* wolframite-type ScTaO₄, W substituting for Ta (W(Ta)): r2SCAN with HSE06 band edges transition level above valence band (+1/0) 4.20 eV, transition level below conduction band (+1/0) 1.60 eV, transition level above valence band (0/-1) 4.66 eV, transition level below conduction band (0/-1) 1.15 eV, transition level above valence band (-1/-2) 5.09 eV, transition level below conduction band (-1/-2) 0.71 eV
* a-O₀.₇₁₄₃Ta₀.₂₈₅₇, Ni in an interstitial position (Niᵢ), mean value for the sites sampled: hybrid DFT (HSE06) (remark: this method failed its lab check; a learned potential made the glass; the carrier often lies away from the defect) transition level above valence band (+4/+3) 1.46 eV, transition level below conduction band (+4/+3) 3.42 eV, transition level above valence band (+4/+2) 1.14 eV, transition level below conduction band (+4/+2) 3.74 eV
* chalcopyrite CuBSe2 [I-42d], Mg on Cu's site: hybrid DFT (HSE06) transition level above valence band (+1/-1) 1.90 eV, transition level below conduction band (+1/-1) 0.49 eV
* Sr8ZnIn2 [C2/m]: DFT (r2SCAN) quadrupole coupling size (In) 153 MHz, highest NQR line (In) 24.5 MHz
* ordered ZrSe₀.₅S₁.₅ [C2/m, no. 12]: HSE06 + spin-orbit coupling undoped Seebeck coefficient (best conducting, 600 K) 19 μV/K
* RbAuPSeS2 [C2/m]: r2SCAN+rVV10 field gradient Vzz (Au) -51.8 ×10²¹ V/m², field gradient's asymmetry (Au) 0.12
* Al₃Te₃I [Pnma, no. 62]: r2SCAN+rVV10 and r2SCAN hole Frohlich coupling 1.40, hole polaron binding 39 meV, hole polaron mass 4.9 m_e
* 2H-MoS₂ [P6₃/mmc, no. 194], Bi substituting for Mo (Bi(Mo)): hybrid DFT (HSE06) (remark: further charges may be stable) zero phonon line (electron capture at charge 0) 1.05 eV, relaxation energy (electron capture at charge 0) 0.03 eV, emission peak if radiative (electron capture at charge 0) 1.03 eV, emission width at 300 K (electron capture at charge 0) 0.09 eV
* F-43m CuI(110) on P3221 SiO2(01-11): r2SCAN+rVV10 with HSE06 band edges valence offset (film less substrate) 3.79 eV, conduction offset (film less substrate) -1.52 eV
* PuSnBr₅ [P1̄, no. 2]: r2SCAN+rVV10 volume 32.6 Å³/atom
* Lu(CH3ON)2(HCO2)3 [C2]: DFT (r2SCAN) rms displacement at 298 K (N, a) 0.204 Å, rms displacement at 298 K (N, b) 0.135 Å, rms displacement at 298 K (N, c) 0.171 Å, rms displacement at 298 K (H, a) 0.274 Å, rms displacement at 298 K (H, b) 0.235 Å, rms displacement at 298 K (H, c) 0.241 Å
* Zr2FeCu [P4/mmm]: r2SCAN + spin-orbit coupling magnetic anisotropy constant -0.17 MJ/m³, magnetic anisotropy energy -0.074 meV per magnetic atom
* orthorhombic BaAu₂P₄(001)/cubic LaAlO₃(110) heterojunction: r2SCAN+rVV10 with HSE06 band edges valence offset (film less substrate) 3.01 eV, conduction offset (film less substrate) -1.10 eV
* Ge7Si25 [P1]: r2SCAN + spin-orbit coupling (remark: The undoped crystal's own electrons and holes change the coefficient by 10 μV/K or more up to 10¹⁹ per cm³ at 900 K, and the second set's often at heavier doping and lower temperature too. Those values hang on the gap, and on giving electrons and holes the same relaxation time. r2SCAN usually makes a gap too narrow. HSE06 gives these bands a gap of 1.04 eV) undoped conductivity over relaxation time (300 K) 3.6e-06 ×10¹⁸ per Ω m s
* Fe on CdTe(001): r2SCAN with HSE06 band edges (remark: this method failed a lab check: a barrier's change between two contacts on one III–V crystal; this method failed a lab check: a barrier's change between two nitrides or other such compounds on Si or Ge) electron barrier 0.43 eV, hole barrier 0.82 eV; vs observed: Fe on CdTe: Schottky barrier for electrons = 0.78 eV (300 K, n-type; average where reported values spread)
* BaHf2O5 [C2/m], Nb on Hf's site, site 4i at 0.46 0 0.29, in the growth that favours it most: r2SCAN with HSE06 band edges formation energy with Fermi level in mid gap -0.88 eV